Computed values

Formula  Space group  Theory  Remark  Total magnetic moment per atom [μ_B/atom]
ScHfNi  Fmmm  PBE  -  0.0
rhombohedral La2Os2Br  #166  PBE  -  0.0
tetragonal Cu3O2  #122  r2SCAN  -  0.0
tetragonal GdAg6Ge2  #139  r2SCAN  -  0.0
tetragonal LiSrCaFeN2  #84  r2SCAN  -  0.0
monoclinic Cs2NaCoAs2  #12  r2SCAN  -  0.0
orthorhombic Mg2NbN3  #36  HSE06  -  0.0
trigonal yttrium oxysulphide  -  PBE  -  0.0
NaVCl3  Cmcm  r2SCAN  -  0.0
trigonal CoNiGa2Ge  #156  r2SCAN  -  0.0
Fe5Al8  I-43m  r2SCAN  -  0.0
monoclinic LiMo4O8  #6  r2SCAN+U  -  0.7
cubic MgAg2Ga  #225  PBE  -  0.0
K2CuCdF6  P4/mmm  r2SCAN  -  0.0
Zr5Pb3Te  P63/mcm  r2SCAN  -  0.0
orthorhombic LiMg3Pt2As  #67  r2SCAN  -  0.0
LuMg3  P3m1  r2SCAN  -  0.0
monoclinic AgCrP2Se6  #5  PBE  -  0.3
cubic Eu3AsI3  #214  r2SCAN+rVV10  the magnetic order is undecided  3.0
hexagonal Ba3RhPt2As3  #189  r2SCAN  -  0.0
cubic K2LiCrF6  #225  r2SCAN+rVV10  -  0.0
monoclinic KC8Br  #11  r2SCAN+rVV10  -  0.0
NaMnGa2O5  C2/m  r2SCAN+U  -  0.0
2H-niobium diselenide  -  r2SCAN+rVV10  the magnetic order is undecided  0.3
AlAsO4  I-4  r2SCAN  -  0.0
Li2CoTcO4  Cm  r2SCAN+U  -  0.0
rhombohedral BaAg2CdSb2  #166  r2SCAN+rVV10  -  0.0
orthorhombic RbAuTe  #51  PBE  -  0.0
hexagonal CaNb3O6  #182  r2SCAN  -  0.0
cubic Ba3SrO4  #221  r2SCAN  -  0.0
ZnMnF5  C2/c  r2SCAN+U  -  0.0
trigonal CsCu3Te2  #164  r2SCAN  -  0.0